Computed values

compound & space group & case & method & result \\
\hline
NiCo$_6$Ge & P$\bar{6}$m2, hexagonal & -0.75% (0001) biaxial strain & r2SCAN & net magnetic moment 1.35 μB/atom \\
CrRu$_8$ & I4/mmm, tetragonal & - & GFN1-xTB (tight binding) & volume 13.7 Å³/atom \\